Simulation summary

| Formula | Symmetry | System | Method | Result | expt. |
|---|---|---|---|---|---|
| orthorhombic Ni2Pd2Pt2CoFe | Pmmm | (1,1) superlattice | DFT (PBE) | magnetization M 1.04 μB/atom | - |
| WMoCSi | P3m1 | - | DFT (PBEsol) | N(E) within ~0.4 eV of EF 0.443 states/eV per atom | - |
| MoTe2 (molybdenum(IV) telluride) | - | free-standing 2D crystal, double layer, interlayer rotation 180°, Te at the Mo top site | r2SCAN meta-GGA | electron affinity (EA) 3.89 eV | - |
| Sb2SSeTe | - | free-standing 2D crystal, double layer, interlayer rotation 180°, Te at the Sb top site | PBE+D3(BJ) | unit cell dimension a 4.041 Å; average nearest-neighbor distance 2.855 Å; separation of the outermost nuclei along the surface normal 16.54 Å; center-to-center interlayer distance 9.669 Å | - |
| CdHgZnS3 | P3m1 | - | DFT (PBEsol) | me* 0.07 m₀ | - |
| trigonal Zn2SeTe | P3m1 | - | PBE+D3(BJ) | calculated band-gap energy 0.53 eV | ZnSe0.5Te0.5 (alloy, F-43m): band gap = 2.12 eV |
| trigonal LuYO3 | P3m1 | (3,3) superlattice | DFT (PBE) | mass per unit volume 7.837 g/cm³; average nearest-neighbor distance 2.247 Å; unit cell dimension a 3.618 Å; cell length c 17.49 Å; Y–neighbour distance averaged over the 7 closest atoms 2.372 Å; Lu–neighbour distance averaged over the 7 closest atoms 2.335 Å | - |
| Mg2RbAgF6 | P4/mmm | 1 + 1 superlattice | DFT (PBE) | G_Hill 36.45 GPa; Young's modulus (Voigt–Reuss–Hill average) 93.48 GPa; VRH Poisson's ratio 0.282; longitudinal sound speed in the polycrystalline material 5.199 km s⁻¹; polycrystalline shear wave velocity 2.863 km s⁻¹; Debye temperature (elastic) 401.0 K | - |